## LiVMoO6 in Cm
r²SCAN shifted to the HSE06 gap results
refractive index at 589 nm at 4° to the c axis: 2.16
refractive index at 589 nm for light polarized along b: 2.17
589 nm index of refraction with vibration direction approximately normal to (100): 2.43

## Rb6HCl2F3 in #12
r²SCAN+rVV10 shifted to the HSE06 gap results
refractive index at 589 nm for light polarized along b: 1.54
RI at 589 nm (vibration direction 49° from a): 1.54
refractive index at 589 nm at 35° to the c axis: 1.55

## Be4(P2S6)3 in #12
r²SCAN+rVV10 shifted to the HSE06 gap results
refractive index at 589 nm at 33° to the c axis: 2.28
RI at 589 nm (vibration direction 26° from a): 2.46
refractive index at 589 nm for light polarized along b: 2.50

## C17H10ClF4N3 in P-1
r²SCAN+rVV10 shifted to the HSE06 gap results
refractive index at 589 nm at 45° to the c axis: 1.66
refractive index at 589 nm in a direction 14° from the b axis: 1.79
RI at 589 nm (vibration direction 38° from a): 1.96

## Sm2SiO4Te in #14
r²SCAN shifted to the HSE06 gap results
refractive index at 589 nm at 35° to the c axis: 2.29
RI at 589 nm (vibration direction 40° from a): 2.35
refractive index at 589 nm for light polarized along b: 2.51

## Al2GeTe4 in #82
r²SCAN+rVV10 shifted to the HSE06 gap results
n_o(589 nm): 3.65
refractive index n_c at 589 nm: 2.98

## K6O2BrCl in #65
r²SCAN+rVV10 shifted to the HSE06 gap results
refractive index along the a axis at 589 nm: 1.69
refractive index at 589 nm for light polarized along b: 1.69
refractive index n_c at 589 nm: 1.68

## La2BiH2I in #164
r²SCAN shifted to the HSE06 gap results
n_o(589 nm): 3.60
refractive index n_c at 589 nm: 3.87

## YbBr2 in Pbca
r²SCAN+rVV10 shifted to the HSE06 gap results
refractive index along the a axis at 589 nm: 1.97
refractive index at 589 nm for light polarized along b: 1.97
refractive index n_c at 589 nm: 1.99

## Ca2(AsO4)Cl in Pbcm
r²SCAN shifted to the HSE06 gap results
refractive index along the a axis at 589 nm: 1.77
refractive index at 589 nm for light polarized along b: 1.74
refractive index n_c at 589 nm: 1.77

## C11H14CuN4O7 in P-1
r²SCAN+rVV10 shifted to the HSE06 gap results
refractive index at 589 nm in a direction 55° from the b axis: 1.50
RI at 589 nm (vibration direction 31° from a): 1.86
refractive index at 589 nm at 28° to the c axis: 1.91

## HfGeO4 in #141
r²SCAN shifted to the HSE06 gap results
n_o(589 nm): 1.92
refractive index n_c at 589 nm: 2.01

## LiMoSb2O8 in #65
r²SCAN+U shifted to the HSE06 gap results
refractive index along the a axis at 589 nm: 2.44
refractive index at 589 nm for light polarized along b: 2.16
refractive index n_c at 589 nm: 2.34

## C16H16BrNO in P21
r²SCAN+rVV10 shifted to the HSE06 gap results
refractive index at 589 nm at 26° to the c axis: 1.70
refractive index at 589 nm for light polarized along b: 1.87
RI at 589 nm (vibration direction 22° from a): 1.91

## Ac4SeS5 in Immm
r²SCAN+rVV10 shifted to the HSE06 gap results
refractive index along the a axis at 589 nm: 2.42
refractive index at 589 nm for light polarized along b: 2.43
refractive index n_c at 589 nm: 2.38

## Rb3HoTm2S6 (rubidium holmium thulium sulfide) in #12
r²SCAN+rVV10 shifted to the HSE06 gap results
RI (λ = 589 nm, ⊥ ab plane): 2.17
refractive index at 589 nm for light polarized along b: 2.27
refractive index along the a axis at 589 nm: 2.27